{"formula": "Si3H", "case": "sheet, -1% biaxial strain in its plane", "xc": "HSE06", "ionization energy [eV]": 4.90}